DFT results

crystal; symmetry; case; functional; result
Mg3Sc4Ru; P4/mmm; -; HSE06; "density of states within about 0.2 eV of the Fermi level 0.391 states/eV per atom; shear modulus (Hill average) 39.69 GPa; Young's modulus (Hill average) 98.10 GPa; elastic constant C11 150.2 GPa; elastic constant C12 15.16 GPa; elastic constant C13 43.50 GPa"
ScAgCuCd; F4̄3m; on the lattice of ScAgCuIn; r2SCAN; "density of states within about 0.2 eV of the Fermi level 0.595 states/eV per atom; mean Fermi velocity 5.386 10⁵ m/s"